MnGeVO4 [I212121, No. 24] by PBE+U → calculated gap between filled and empty bands at the mesh's k-points, which can be wider than the band gap (0 if under 0.1 eV) 0.19 eV